Computed values

Q³ α-cristobalite SiO2(101) surface (4.9 SiOH nm⁻²), band of the bend of OH bonded to Hf and Si (mixed with the Si-O stretch of OH bonded to Si; bend of OH bonded to Si; 2 modes per cell) at the reacting site before the step Hf-O-H* + Zr(NMe2)4 → Hf-O-Zr(NMe2)3* + HNMe2 (earlier: HfCl4 binds at O-H and loses Cl as HCl, then H2O replaces the grafted group's Cl with OH, releasing HCl (three times)), cell area 1.6 nm² by r²SCAN+rVV10 (remark: such values missed their lab check in r2SCAN+rVV10) → harmonic wavenumber of the band's lowest mode 996 cm-1, harmonic wavenumber of the band's highest mode 1015 cm-1, harmonic wavenumber (as seen by a field normal to the surface) 996 cm-1, harmonic wavenumber (as seen by a field parallel to the surface) 1005 cm-1
cubic boron monoarsenide [F-43m], vanadium-for-boron substitution, overall spin moment 2 μB when the defect charge is 0, 3 μB when it is -1, metastable arrangement when it is -1 by r2SCAN (remark: one charge would lose its carrier to a band; such values missed their lab check) → relaxation energy (charge 0, from the geometry of charge -1) 0.22 eV, Huang Rhys factor (charge 0, from the geometry of charge -1) 15, effective phonon energy (charge 0, along the 0/-1 configuration coordinate) 15 meV, relaxation energy (charge -1, from the geometry of charge 0) 0.16 eV, Huang Rhys factor (charge -1, from the geometry of charge 0) 12, effective phonon energy (charge -1, along the 0/-1 configuration coordinate) 14 meV
N transfer from adsorbed CH2N to the Mo/Si-terminated tetragonal MoSi2(110) surface to give CH2* and N* by harmonic transition-state theory on RPBE//rev-vdW-DF2 → log10 of the forward rate constant in s⁻¹ (200 °C) -0.9, log10 of the forward rate constant in s⁻¹ (300 °C) 1.6, log10 of the forward rate constant in s⁻¹ (400 °C) 3.4, log10 of the backward rate constant in s⁻¹ (300 °C, per site at unit coverages) -2.1
diamond cubic elemental silicon, Au_{Si}–S_{Si} complex, charge +1, spin 1, about C3v symmetry, nucleus: Si with 3 Si at 2.33 to 2.34 Å and 1 Au at 2.40 Å, 2.4 Å from the atom with the most spin, mean of 3 alike by HSE06 (remark: the ground state is unsure; the isotropic part lacks core polarization) → isotropic ²⁹Si hyperfine coupling a -49.8 MHz, axial ²⁹Si hyperfine coupling b (A∥ = a + 2b) -15.4 MHz
ZrCl4 adsorbed on GaN(10-10) whose surface Ga and N atoms each bind a single F and a single H, respectively, not dissociated, surface concentration 1.01E14 cm-2 by ωB97M-V//r²SCAN+rVV10 (remark: not checked against measurements; at best metastable, as a reacted form is lower in r2SCAN+rVV10) → adsorption energy (negative if bound) -1.78 eV
amorphous InGaZnO4 (cooled at 270 K/ps), O atom (bonded to 3 Ga; 3.56 Å from the defect) at an O vacancy with one H 2.7 Å away (charge -1; as H on metal; the missing O was bonded to 1 In, 1 Ga and 1 Zn; the metals nearest to the vacant site are In at 1.3 Å, Ga at 1.6 Å, Zn at 2.7 Å, In at 3.1 Å and Ga at 3.4 Å) by r2SCAN (remark: such values missed their lab check; a learned potential made the glass; metals trap two of the electrons, and in HSE06 such forms are almost never as stable as charge +1) → quadrupole coupling C_Q of ¹⁷O 6.21 MHz, field-gradient asymmetry η 0.43
4H-carborundum [P6_3mc], point defect Ag_{i}, 4H phase, in the +1 charge state by r2SCAN (remark: such values missed their lab check; the frozen core may make Si's shifts 10 to 20% too large) → initial-state Si 2p binding-energy shift from the perfect crystal (mean over 3 atoms 2.3 Å from the defect's centre) 0.91 eV, initial-state Si 2p binding-energy shift from the perfect crystal (mean over 2 atoms 2.4 Å from the defect's centre) 0.73 eV, initial-state Si 2p binding-energy shift from the perfect crystal (one atom 2.5 Å from the defect's centre) 0.71 eV
inward transport of atomic oxygen at the IrSi (011) facet terminated by silicon, axis convention b < a < c, the least-bound O of an adlayer with θ(O) = 5.1 nm⁻² (4 per cell), other O atoms remaining on the surface, hop from the preferred adsorption site to the preferred site 0–2.15 Å deep by r²SCAN+rVV10 + harmonic transition-state theory on rescaled rev-vdW-DF2 geometries and vibrations (remark: not checked against measurements; the layer reconstructs the surface, and other reconstructions may be lower; metastable, as a structure with a displaced host atom lies lower; a whole plane shifted sideways, so it may depend on the slab's size; rough, as the saddle is mainly a motion of other atoms; the saddle leads to a state with another adatom moved) → log10 of the rate constant in s⁻¹ (200 °C) -1.5, log10 of the rate constant in s⁻¹ (300 °C) 1.0, log10 of the rate constant in s⁻¹ (400 °C) 2.8